Simulation summary

r²SCAN with HSE06 band edges gives the point defect F$_{O}$ in orthorhombic BaSbO(BO$_3$) (Pnma, No. 62) (direct coordinates 0.41 0.25 0.58, Wyckoff symbol 4c) a (1-/1+) CTL above the VBM of 3.14 eV and a (1-/1+) CTL below the CBM of 1.70 eV.

DFT (r2SCAN) predicts that the hexagonal GdZnGa (10-10) surface (P6$_3$/mmc, No. 194) (terminated by ZnGa over 2 Gd) has a site-projected magnetic moment of the outermost Gd atoms of 7.28 Bohr magnetons.